{"compound": "PtZrTiS6 (platinum zirconium titanium sulfide)", "system": "sheet, ε_biax = +3% in plane", "method": "GLLB-SC", "hole mass (harmonic mean over directions) [m_e]": 0.484}
{"compound": "Al2SeS", "space_group": "R3m", "method": "PBEsol+D3", "hole mass (harmonic mean over directions) [m_e]": 0.464}
{"compound": "orthorhombic TiSiO4", "space_group": "Pmc21, No. 26", "method": "SCAN", "remark": "doubtful", "hole mass (harmonic mean over directions) [m_e]": 1.681}
{"compound": "monoclinic Zn2SiGeN4", "space_group": "Pc, No. 7", "system": "-1% equibiaxial strain in (001)", "method": "GGA-PBEsol", "remark": "doubtful", "hole mass (harmonic mean over directions) [m_e]": 1.069}
{"compound": "tetragonal Ge3SSeTe", "space_group": "I4mm, No. 107", "method": "DFT-LDA", "remark": "doubtful: the gap is so narrow that the bands may be inverted", "hole mass (harmonic mean over directions) [m_e]": 0.113}
{"compound": "trigonal In2AlN3 (indium aluminum nitride)", "space_group": "P-3m1, No. 164", "system": "-1.2% uniaxial strain parallel to [11-20]", "method": "GGA-PBE", "hole mass (harmonic mean over directions) [m_e]": 0.642}
{"compound": "SnBrI", "system": "sheet, using the PbBrI cell parameters", "method": "GGA-PBEsol", "remark": "doubtful", "hole mass (harmonic mean over directions) [m_e]": 1.923}
{"compound": "berlinite AlPO4", "space_group": "P3221", "system": "at 20 GPa", "method": "r²SCAN", "hole mass (harmonic mean over directions) [m_e]": 3.106}
{"compound": "monoclinic Ga4Te2SeS", "space_group": "Cm, No. 8", "method": "DFT-LDA", "hole mass (harmonic mean over directions) [m_e]": 0.192}
{"compound": "rhombohedral AlBN2", "space_group": "R3m, No. 160", "method": "GGA-PBEsol", "remark": "doubtful", "hole mass (harmonic mean over directions) [m_e]": 0.698}
{"compound": "trigonal CdZn2Se3 (cadmium zinc selenide)", "space_group": "P3m1, No. 156", "system": "+1.5% uniaxial strain parallel to [11-20]", "method": "GLLB-SC", "hole mass (harmonic mean over directions) [m_e]": 0.351}
{"compound": "WTe2 (tungsten telluride)", "system": "sheet, +3% uniaxial strain along the shortest lattice vector", "method": "GGA-PBE", "hole mass (harmonic mean over directions) [m_e]": 0.393, "energy relative to the unstrained cell [meV/atom]": 7.968, "uniaxial stress, positive in tension [N/m]": 2.251}
{"compound": "SiGe", "space_group": "P63mc", "method": "GGA-PBE", "remark": "doubtful: the gap is so narrow that the bands may be inverted", "hole mass (harmonic mean over directions) [m_e]": 0.100}
{"compound": "Mg3Zn2O5", "space_group": "R-3m", "method": "GGA-PBE", "hole mass (harmonic mean over directions) [m_e]": 1.173}
{"compound": "orthorhombic CrCl2 (chromium chloride)", "space_group": "Pnn2, No. 34", "method": "GGA-PBE", "remark": "doubtful", "hole mass (harmonic mean over directions) [m_e]": 6.830}
{"compound": "rhombohedral Sc3AlO6 (scandium aluminum oxide)", "space_group": "R3, No. 146", "method": "r²SCAN", "remark": "doubtful", "hole mass (harmonic mean over directions) [m_e]": 1.359}